Computed values

polar orthorhombic ZrO$_2$ (space group Pca2₁), (011) film at +2% biaxial strain, uniform polarization reversal with the polar and spacer layers swapping roles by HSE06 on r²SCAN+rVV10 geometries (remark: not checked against measurements) -> switching barrier 42.3 meV per formula unit
Ge(001)-(2×1):H surface, apart from the reacting sites, reaction Si3H8(g) → Si3H7* + H* (dissociative adsorption) at the two atoms of one dimer (bare Ge and bare Ge), 2.56 nm² cell by rev-vdW-DF2//r²SCAN+rVV10 (remark: not checked against measurements) -> adsorption energy before reaction (negative if bound) -0.56 eV, reaction energy (from the separated reactants to the product) -1.57 eV
ZrSiO4 in I41/amd, interstitial Mn, in the lowest form on its migration path by DFT-r2SCAN (remark: not checked against measurements) -> relaxation volume (charge 0) 13.0 Å³
H-terminated Si$_{0.5}$Ge$_{0.5}$(100)-(2×1) (one H per dimer atom), Zr atom (in C9H17N2Zr; bonded to 2 N and 5 C, and to Si of the surface) of the adsorbed product of the step Si-H* + ZrCp(NMe2)3 → Si-Zr(C5H5)(NMe2)2* + HNMe2, coverage 0.82 per nm² by r²SCAN ΔSCF on r²SCAN+rVV10 geometries (remark: its lab check passed, but had no case like this; one random arrangement of the alloy; its calibration, in a metal, may not carry over; the product may have lower forms; less sure for a transition metal in a compound) -> core-level Zr 3d5/2 binding energy (from the vacuum level of the adsorbate-free surface, calibrated to one measured line) 185.16 eV